formula	space group	system	theory	remark	substitution energy [eV]
zinc-blende cadmium(II) telluride	F-43m, No. 216	Ni_Cd, sublattice concentration 1/16	SevenNet-l3i5 (machine-learned potential)	-	1.3
orthorhombic CoNi3Si8	Fmmm, No. 69	As_Si, sublattice concentration 1/16	r2SCAN	-	1.2
V2NbMoS8	Imm2	Hf substituting for V, 1 in 4	rVV10	-	-1.0
cubic Ti2Co6B	Fm-3m, No. 225	Pt_Co, sublattice concentration 1/24	MACE-MPA-0 (machine-learned potential)	-	-0.6
Sr10Si10O	C2/m	Ba substituting for Sr (14-fold site), 1 in 20	r2SCAN	-	0.8
B1 tantalum(IV) carbide	-	Zr_Ta, sublattice concentration 1/27	PET-MAD-S 1.6 (machine-learned potential)	-	-0.7
tetragonal U2Ni2In	P4/mbm, No. 127	Mg_In, sublattice concentration 1/6	SevenNet-0 (machine-learned potential)	doubtful: it relaxed to a cell whose proportions differ from the given one's by over 8%	0.6
MnBi2GeS6	R3	Cd substituting for Bi (site 1 of 2), 1 in 6	AM05	not the ground state; doubtful: it includes the strain energy of another functional's geometry	0.4
rhombohedral GaBPAs	R3m, No. 160	Si_Ga, ε_biaxial = -1.2%, strain plane (0001) in the ordered-cell basis, doping level 1/7	BEEF-vdW	doubtful	0.8
hexagonal Zr3Au3Cu2	P-62m, No. 189	Sc_Zr, sublattice concentration 1/9	rev-vdW-DF2	doubtful: it includes the strain energy of another functional's geometry	-0.5
C15 PuPt2	-	Al_Pt, sublattice concentration 1/16	PBEsol	-	-0.6
monoclinic Cd3SbBr3	Pm, No. 6	Ga_Cd (site 1 of 3), sublattice concentration 1/12	HSE06	doubtful	1.5
orthorhombic ordered InP0.75As0.25	Pmm2, No. 25	Sb_As, sublattice concentration 1/4	LDA	-	0.4
Heusler MnCo2Si	Fm-3m, No. 225	Ag_Si, sublattice concentration 1/8	r2SCAN	-	4.0
ScZrRuCo	F-43m	Pd substituting for Co, 1 in 8	r2SCAN+rVV10	doubtful: the cells may be in different spin or electronic states, so their differences needn't come from the stated change	-2.3
Ca2MnNi3As4	C222	Bi substituting for As (site 1 of 3), 1 in 12	PBEsol	-	1.7
trigonal Ta2Sn2S7Se	P3m1, No. 156	P_S (site 1 of 7), sublattice concentration 1/28	HSE06+D3(BJ)	-	2.3
monoclinic ScFe6Ga6	C2/m, No. 12	Al_Ga (site 2 of 3), sublattice concentration 1/12	r2SCAN	-	-0.2
tetragonal Rh5AuIn4	P4/mmm, No. 123	Ag_Rh (next to 8 In and 6 Rh), sublattice concentration 1/20	r2SCAN	-	1.3
CaAg2O4	I41/a	Cu substituting for Ag, 1 in 8	r2SCAN	-	-1.3
cubic Cr2Rh	Fd-3m, No. 227	vanadium substituting for Cr, sublattice concentration 1/16	r2SCAN	-	-0.6
monoclinic nickel tungsten oxide	-	P_O (next to 1 Ni and 2 W), sublattice concentration 1/16	HSE06	not the ground state	5.5
triclinic Pb7Se2Te5	P-1, No. 2	Sb_Pb (site 1 of 4), sublattice concentration 1/14	AM05	doubtful: it includes the strain energy of another functional's geometry	1.2
monoclinic ordered Ge0.6875Si0.3125	Cm, No. 8	P_Ge (site 8 of 11), sublattice concentration 1/33	r2SCAN	doubtful	0.6
L12 VCo3	-	Au_V, sublattice concentration 1/8	PBEsol	-	3.0
Sn3S3Se2Te	P1	I substituting for Te, 1 in 4	r2SCAN+D3(BJ)	-	-0.6
monoclinic SnC2O4 (tin oxalate)	C2/c, No. 15	P_C, sublattice concentration 1/12	r2SCAN+rVV10	doubtful	-0.1
tetragonal Sc3ZrSn2	P-4m2, No. 115	Hf_Zr, sublattice concentration 1/4	vdW-DF2	doubtful: it includes the strain energy of another functional's geometry	0.3
chalcopyrite ZnSnP2	I-42d	Y substituting for Sn, 1 in 8	vdW-DF3-opt1	doubtful: it includes the strain energy of another functional's geometry	-0.6
orthorhombic CaAgGe2	Pnma, No. 62	Y_Ca, sublattice concentration 1/8	r2SCAN+SOC	doubtful: it includes the strain energy of another functional's geometry	-0.4
cubic Ca6Sn2NS	Fm-3m, No. 225	Sr_Ca, sublattice concentration 1/18	BEEF-vdW	doubtful: it includes the strain energy of another functional's geometry	0.2
monoclinic Sn3O4 (tritin tetraoxide)	P21/c, No. 14	Si_Sn (3-fold site), sublattice concentration 1/12	optB88-vdW	doubtful: it includes the strain energy of another functional's geometry	-0.6